Simulation summary

Al17La2 (R-3m); DFT-r2SCAN; shear modulus 31 GPa; Young's modulus 83 GPa
Al8NSb7 (C2); r²SCAN+rVV10; shear modulus 36 GPa; Young's modulus 91 GPa